DFT results

## Y2CoZn (P4/mmm), neutral antisite Co on the Zn sublattice, 32-atom cell, from the pure elements
MACE-MPA-0 (machine-learned potential) results
E_form: 0.73 eV

## orthorhombic Ga2Se3, neutral vacancy on the Ga sublattice, 45-atom cell
DD-PBE0 results
remark: doubtful: the moment doesn't fit the electron count, so bands are partly filled on this k-mesh
computed width of the largest electronic gap close to EF: 0.918 eV
computed energy gap between occupied and unoccupied states: 0.000 eV
total spin moment per cell: 2 Bohr magnetons
maximum spin magnetic moment on a single atom: 0.737 Bohr magnetons
expt.: undoped Ga2Se3 (β, Cc): band gap = 1.98 eV (300 K, electrical)

## Pt6Al3In5Si (R3)
DFT-HSE06 results
volume: 18.3 Å^3/atom

## SrPdSi (P213), (0 0 1) slab, 9.7 Å film
SCAN+rVV10 results
average DOS within approximately ±0.2 eV of the Fermi level: 0.560 states/eV per atom

## BaNi3Zn2 (P6/mmm)
WC results
average DOS within approximately ±0.4 eV of the Fermi level: 0.508 states/eV per atom

## CoVS3 (P21/m), (1 0 0) slab, 17.5 Å film
r2SCAN+rVV10 results
surface energy per unit area: 1.16 J/m²

## Nb2WGe2 (P4/mbm)
HISS+SOC results
volume: 15.8 Å^3/atom

## stannite-type Cu2HgSnTe4, Fe dopant on a Cu site, 1 in 8
r2SCAN+rVV10 results
substitution energy E_sub: 0.67 eV

## ZrPt5Sb (P4/mmm), Sc dopant on a Zr site, 1 in 4
mBEEF results
average DOS within approximately ±0.4 eV of the Fermi level: 0.387 states/eV per atom

## MnCoPd6 (P4/mmm), neutral vacancy on the Pd sublattice (next to 4 Co and 8 Pd), 32-atom cell
DFT-r2SCAN results
average DOS within approximately ±0.4 eV of the Fermi level: 0.776 states/eV per atom
spin polarisation in the vicinity of the Fermi level: -34.07 %
total spin moment per cell: 32.09 Bohr magnetons
maximum spin magnetic moment on a single atom: 4.271 Bohr magnetons

## HfTa3C2As2 (P3m1)
DFT-r2SCAN results
computed energy gap: 0.00 eV

## KNi2Se2 (I4/mmm)
DFT-r2SCAN results
average DOS within approximately ±0.4 eV of the Fermi level: 1.077 states/eV per atom